Calculated properties

DFT-r2SCAN gives ScAlN2 [P3m1] a bulk modulus B of 186 GPa.
DFT-r2SCAN gives Cu3Au-type Au₃Li a bulk modulus B of 114 GPa.
DFT-r2SCAN predicts that Al₃Co₉Ti₄ [#139] has a bulk modulus B of 173 GPa.
DFT-r2SCAN predicts that FeMnTi₂ [#225] has a bulk modulus B of 53 GPa.
DFT-r2SCAN gives Ag₂Pt₂OsRe [#10] a bulk modulus B of 219 GPa.
DFT-r2SCAN gives Sc₁₅GdBa₁₆O₄₀ [#1] a bulk modulus B of 99 GPa.
r²SCAN+rVV10 gives ZrYGe₂ [#63] a bulk modulus B of 103 GPa.
r²SCAN+rVV10 gives HfY₈N₈F₂ [#12] a bulk modulus B of 152 GPa.